Computed values

With DFT (PBE), we obtain for TiCl3 (Cmcm) a maximum atomic magnetic moment μ_max of 0.55 μB, a μ0M of 0.00 T, an abs((N_↑ − N_↓)/(N_↑ + N_↓)) at EF of 0.0 % and an energy change from FM to the most stable non-FM ordering of -6 meV per magnetic atom.
With DFT (PBE), we obtain for MnFePt2 (Pmmm) a maximum atomic magnetic moment μ_max of 3.56 μB, a μ0M of 0.00 T, an abs((N_↑ − N_↓)/(N_↑ + N_↓)) at EF of 0.0 % and an energy change from FM to the most stable non-FM ordering of -193 meV per magnetic atom.